Ru2Rh3CoAl6 (Pmmm) | PW91 | density of states within about 0.4 eV of the Fermi energy: 0.329 states/eV per atom